Q: What does PBEsol ΔSCF on r²SCAN+rVV10 geometries give for a Zr atom (in C5H5Zr; bonded to 5 C, and to 3 O of the surface) of the adsorbed product of the step O-H* + (O)2Zr(C5H5)(NMe2)* → (O)3Zr(C5H5)* + HNMe2 (earlier: ZrCp(NMe2)3 binds at O-H and loses NMe2 as HNMe2, then the grafted group loses NMe2 as HNMe2 to another O-H) on hydroxyl-covered monoclinic ZrO2(-111) with a bridging OH density of 4.5 × 10¹⁴ cm⁻² (adsorption density 0.75 nm⁻²) (remark: not checked against measurements; the product may have lower forms; less sure for a transition metal in a compound)?
A: The Zr 3d5/2 core-level binding-energy shift relative to Zr bonded to 3 N and 5 C in gaseous ZrCp(NMe2)3 is 0.41 eV.